At the BEEF-vdW on rev-vdW-DF2 geometries level, an ordered monolayer of the carboxylic acid C7H6O2 (R-COOH → RCOO* + H*, R = phenyl, H* on a surface anion) on bare α-Al2O3(0001) (5.11 molecules per nm², 2 per cell) (remark: not checked against measurements) shows a grafting energy per molecule from the vapour onto the ungrafted surface (favourable when negative) of -2.11 eV.

At the BEEF-vdW on rev-vdW-DF2 geometries level, an ordered monolayer of the amine C18H39N (R-NH2 → RNH2*, R = octadecyl) on clean Cu$_{2}$O(111) surface (Γ = 3.23 molecules nm⁻², 1/cell) (remark: not checked against measurements; a non-stoichiometric surface may be more stable; includes a rearrangement of the surface) shows a grafting energy per molecule from the vapour onto the ungrafted surface (favourable when negative) of -2.61 eV.

According to rev-vdW-DF2, an ordered monolayer of the alkyne C14H26 (R-C≡CH → RCC* + ½ H2, R = dodecyl) on pristine (110) facet of W (Γ = 4.04 molecules nm⁻², 2/cell) (remark: not checked against measurements) has a grafting energy per molecule from the vapour onto the ungrafted surface (favourable when negative) of -4.67 eV, an areal reaction energy ΔE/A (uncoated surface and gas as reference, ΔE < 0 favorable) of -18.9 eV/nm² and a surface work function prior to functionalisation of 5.07 eV.

According to optB88-vdW on rev-vdW-DF2 geometries, an ordered monolayer of the alkyne C14H26 (R-C≡CH → RCC* + ½ H2, R = dodecyl) on pristine (111) facet of Cu (Γ = 3.64 molecules nm⁻², 1/cell) (remark: not checked against measurements) has a grafting energy per molecule from the vapour onto the ungrafted surface (favourable when negative) of -2.00 eV.

According to r2SCAN+rVV10 on rev-vdW-DF2 geometries, an ordered monolayer of the thiol C12H26S (R-SH → RS* + H*, R = dodecyl, H* on a surface anion) on adsorbate-free anatase TiO$_{2}$(101) (Γ = 5.17 molecules nm⁻², 2/cell) (remark: not checked against measurements; protons moved, so the layer isn't quite the equation's product) has a grafting energy per molecule from the vapour onto the ungrafted surface (favourable when negative) of -1.80 eV.

According to BEEF-vdW on rev-vdW-DF2 geometries, an ordered monolayer of the thiol C6H5F9S (R-SH → RS* + H*, R = 1H,1H,2H,2H-perfluorohexyl, H* on a surface anion) on bare ($\bar{1}$11) surface of the monoclinic polymorph of HfO$_{2}$ (Γ = 3.44 molecules nm⁻², 3/cell) (remark: not checked against measurements; protons moved, so the layer isn't quite the equation's product) has a grafting energy per molecule from the vapour onto the ungrafted surface (favourable when negative) of -1.43 eV.

At the optB88-vdW on rev-vdW-DF2 geometries level, an ordered monolayer of the thiol C4H10S (R-SH → RS* + ½ H2, R = butyl) on pristine (110) facet of Mo (Γ = 3.58 molecules nm⁻², 1/cell) (remark: not checked against measurements) shows a grafting energy per molecule from the vapour onto the ungrafted surface (favourable when negative) of -2.84 eV.

According to BEEF-vdW on rev-vdW-DF2 geometries, an ordered monolayer of the amine C12H27N (R-NH2 → RNH2*, R = dodecyl) on pristine (0001) facet of Co (Γ = 5.44 molecules nm⁻², 2/cell) (remark: not checked against measurements) has a grafting energy per molecule from the vapour onto the ungrafted surface (favourable when negative) of -1.04 eV and a surface work function prior to functionalisation of 5.14 eV.

According to rev-vdW-DF2, an ordered monolayer of the carboxylic acid C13H10O2 (R-COOH → RCOO* + ½ H2, R = biphenyl-4-yl) on bare Ru(0001) (4.54 molecules per nm², 2 per cell) (remark: not checked against measurements) has a grafting energy per molecule from the vapour onto the ungrafted surface (favourable when negative) of -2.00 eV, an areal reaction energy ΔE/A (uncoated surface and gas as reference, ΔE < 0 favorable) of -9.1 eV/nm² and a surface work function prior to functionalisation of 5.38 eV.

According to r2SCAN+rVV10 on rev-vdW-DF2 geometries, an ordered monolayer of the phosphonic acid C18H39O3P (R-PO(OH)2 → RPO3* + H2, R = octadecyl) on clean TiN(100) surface (Γ = 3.74 molecules nm⁻², 1/cell) (remark: not checked against measurements) has a grafting energy per molecule from the vapour onto the ungrafted surface (favourable when negative) of -4.50 eV and a surface work function prior to functionalisation of 2.80 eV.

According to rev-vdW-DF2, an ordered monolayer of the thiol C10H5F17S (R-SH → RS* + H*, R = 1H,1H,2H,2H-perfluorodecyl, H* on a surface anion) on bare (001) surface of the monoclinic polymorph of WO$_{3}$ (Γ = 1.84 molecules nm⁻², 1/cell) (remark: not checked against measurements; protons moved, so the layer isn't quite the equation's product) has a grafting energy per molecule from the vapour onto the ungrafted surface (favourable when negative) of -1.65 eV and an areal reaction energy ΔE/A (uncoated surface and gas as reference, ΔE < 0 favorable) of -3.0 eV/nm².